Calculated properties

## cubic Fe$_3$Pd intermetallic (Fm-3m, No. 225), (210)-oriented surface
r²SCAN results
E$_{vac}$ − E$_F$: 4.2 eV

## cubic Ru$_2$ZnSn intermetallic (Fm-3m, No. 225), (210)-oriented surface
r2SCAN+rVV10 results
E$_{vac}$ − E$_F$: 4.4 eV

## orthorhombic CaTaO$_3$ (calcium tantalum oxide) (Pnma, No. 62), (011)-oriented surface
r²SCAN results
E$_{vac}$ − E$_F$: 2.4 eV

## (100)-oriented AuBe5-type ZrCu$_5$ surface
r²SCAN results
E$_{vac}$ − E$_F$: 4.6 eV

## (110)-oriented half-Heusler MgCuSb surface
r²SCAN results
E$_{vac}$ − E$_F$: 3.9 eV

## cubic AgMoO$_3$ (silver molybdenum oxide) (Pm-3m, No. 221), (210)-oriented surface
r²SCAN results
E$_{vac}$ − E$_F$: 4.7 eV

## (001)-oriented MoPt2-type VPt$_2$ surface (Immm, No. 71)
r²SCAN results
E$_{vac}$ − E$_F$: 5.1 eV

## trigonal TiPd$_3$Cu$_2$ intermetallic (P-3m1, No. 164), (10-10)-oriented surface
r²SCAN results
E$_{vac}$ − E$_F$: 4.7 eV

## Zr3Se (P42/n), (110) surface
r²SCAN results
E$_{vac}$ − E$_F$: 3.0 eV

## (001)-oriented tetragonal Hf$_2$CN surface (I4$_1$/amd, No. 141)
r²SCAN results
E$_{vac}$ − E$_F$: 2.7 eV

## orthorhombic VW intermetallic (Imma, No. 74), (116)-oriented surface
r²SCAN results
E$_{vac}$ − E$_F$: 4.1 eV

## HfZr2Si (P42/n), (110) surface
r²SCAN results
E$_{vac}$ − E$_F$: 3.4 eV

## trigonal Pt$_2$Ga$_3$ intermetallic (P-3m1, No. 164), (01-11)-oriented surface
r²SCAN results
E$_{vac}$ − E$_F$: 4.5 eV

## orthorhombic Ca$_2$NiSi$_3$ (calcium nickel silicide) (Fmmm, No. 69), (010)-oriented surface, spin-paired calculation
r²SCAN results
E$_{vac}$ − E$_F$: 1.9 eV

## orthorhombic Cu$_2$Al intermetallic (Cmcm, No. 63), (010)-oriented surface
r²SCAN results
E$_{vac}$ − E$_F$: 4.7 eV

## orthorhombic Ta$_2$MoN$_5$ (tantalum molybdenum nitride) (Cmcm, No. 63), (023)-oriented surface
r2SCAN+rVV10 results
E$_{vac}$ − E$_F$: 4.8 eV